First-principles data

According to hybrid DFT (HSE06), Nb<sub>2</sub>FeAlBa<sub>4</sub>O<sub>12</sub> [Amm2] (ε = +4.5% along [010], all other strain components zero) has a maximum site-projected spin moment of 4.192 μ_B.

According to PBE+U, PtMnLi<sub>2</sub>O<sub>4</sub> [P2/c] has a maximum site-projected spin moment of 4.590 μ_B.

At the DFT (r2SCAN) level, MnCaGeO<sub>4</sub> [Pnma] shows a maximum site-projected spin moment of 4.560 μ_B.

At the DFT (PBE) level, GaFeCa [P-3m1] shows a maximum site-projected spin moment of 2.460 μ_B.

At the DFT (PBEsol) level, AsNi<sub>2</sub>SbO<sub>6</sub> [R3m] (using the AsMn<sub>2</sub>SbO<sub>6</sub> cell parameters) shows a maximum site-projected spin moment of 1.365 μ_B.

According to DFT (r2SCAN), CoTl<sub>2</sub>Ge<sub>2</sub>O<sub>6</sub> [C222<sub>1</sub>] has a maximum site-projected spin moment of 2.650 μ_B.

At the PBE+U level, Fe<sub>2</sub>Li<sub>3</sub>Si<sub>2</sub>O<sub>8</sub> [Pc] shows a maximum site-projected spin moment of 4.250 μ_B.

According to vdW-DF-cx, manganese sulfide [Cmc2<sub>1</sub>] (-1% strain applied along the [001] axis) has a maximum site-projected spin moment of 4.077 μ_B. When unstrained MnS (α, Fm-3m) is measured, the ordered moment is 5 μB (for Mn, low temperature, neutron diffraction).

At the DFT (PBE) level, V₇WCN₅ [No. 38] (lattice fixed to that of Nb₇WCN₅) (remark: doubtful) shows a maximum site-projected spin moment of 0.785 μ_B.

According to PBE+U, VInSr<sub>2</sub>O<sub>5</sub> [Ima2] has a maximum site-projected spin moment of 1.890 μ_B.

At the DFT (r2SCAN) level, AlVO<sub>3</sub> [R3c] (in the ferromagnetic phase) shows a maximum site-projected spin moment of 1.830 μ_B.

At the DFT (r2SCAN) level, FeNa<sub>4</sub>O<sub>3</sub> [Cc] (-1% strain applied along the [001] axis) shows a maximum site-projected spin moment of 3.488 μ_B, an E(ε) − E(0) of 0.289 meV per atom and a longitudinal stress in uniaxial tension (+) or compression (−) of -0.620 GPa.

At the DFT (r2SCAN) level, V<sub>2</sub>Ba<sub>2</sub>KO<sub>7</sub> [I4mm] shows a maximum site-projected spin moment of 0.620 μ_B.

At the RPBE+U level, calcite-type VBO3 [R-3c] shows a maximum site-projected spin moment of 1.932 μ_B.

At the DFT (r2SCAN) level, CrV<sub>5</sub>O<sub>9</sub>F<sub>3</sub> [Amm2] shows a maximum site-projected spin moment of 2.880 μ_B.

According to r2SCAN+rVV10, Ni<sub>3</sub>CoO<sub>4</sub> [Cmmm] (+1% strain applied along the [001] axis) has a maximum site-projected spin moment of 2.583 μ_B.